Computed values

We ran r²SCAN on tetragonal intermetallic Fe6AlSn (P4/mmm) and found that its spectral reflectance R(λ) at 450 nm is 48 %, its spectral reflectance R(λ) at 550 nm is 51 %, its spectral reflectance R(λ) at 633 nm is 56 % and its spectral reflectance R(λ) at 650 nm is 57 %.

We ran r²SCAN on orthorhombic intermetallic Sc6Co2Ni (Immm) and found that its largest local spin moment inside an integration sphere is 0.76 μ_B.

We ran r²SCAN+rVV10 on K5Na3Br8 (R-3m) and found that its K 3p orbital occupancy per atom is 6.0, its centre of gravity of the occupied K 3p states with respect to the top of the valence band is -11.46 eV, its Br 4p orbital occupancy per atom is 5.8 and its centre of gravity of the occupied Br 4p states with respect to the top of the valence band is -0.63 eV.

We ran r²SCAN+U on tetragonal manganese rhodium tin oxide MnRhSnO6 (P42nm) and found that its principal EFG component Vzz at the Mn site is 1.84 ×10²¹ V/m², its manganese electric field gradient (EFG) asymmetry parameter is 0.84, its magnitude of the Mn quadrupole coupling constant is 14.7 MHz, its highest NQR transition frequency for Mn is 3.99 MHz, its principal EFG component Vzz at the Rh site is -14.7 ×10²¹ V/m² and its rhodium electric field gradient (EFG) asymmetry parameter is 0.34.

We ran r²SCAN on AcAgS2 (P21/c) and found that its heat of formation is -1.68 eV per atom.

When Na2TlSn2Cl7 (Imm2) is calculated with r²SCAN+rVV10, the energy above the convex hull is 67 meV atom⁻¹, the cohesive energy is 3.20 eV per atom, the mass density is 3.47 g/cm3 and the ΔHf (incl. SOC) is -1.454 eV per atom.

We ran r²SCAN on rhombohedral palladium lead sulfide Pd3Pb2S2 (R-3m) and found that its plasma frequency ωp is 1.77 eV, its square root of the mean-square Fermi velocity is 3.14 ×10⁵ m/s, its bulk resistivity × electron mean free path is 64.3 ×10⁻¹⁶ Ω m², its smallest intraband plasma frequency is 1.61 eV, its maximum plasma frequency is 2.05 eV and its resistivity–mean free path product along the best axis is 55.7 ×10⁻¹⁶ Ω m².

When tetragonal potassium manganese oxide K3MnO4 (I-42m) is calculated with r²SCAN+U, the calculated Eg^dir is 2.44 eV.